First-principles data

According to LDA, the (112̄0) face of AsIn₃P₂ (P3m1) (10.5 Å film) has an E_vac − E_VBM of 5.2 eV.